Q: What does r2SCAN+rVV10 give for the band of the O-H stretch of OH bonded to Si and Sn (one mode per cell) at the reacting site before the step Sn-O-H* + HfCl4 → Sn-O-HfCl3* + HCl (earlier: SnCl4 binds at O-H and loses Cl as HCl, then H2O replaces the grafted group's Cl with OH, releasing HCl (three times)) on hydroxylated (101) face of α-cristobalite SiO2 with 4.9 OH nm⁻² present as single silanols (in-plane cell area of 1.6 nm²)?
A: The avg. bond length (stretching bonds) is 0.969 Å and the bond-projected interatomic force constant in Cartesian coordinates is 46.6 eV/Å².